Computed values

Q: What does r²SCAN give for Ni₂SiO₅ [Cmc2₁]?
A: The theoretical E_g sampled on the k-grid (possibly larger than the full-zone gap, set to 0 when less than 0.1 eV) is 0.00 eV.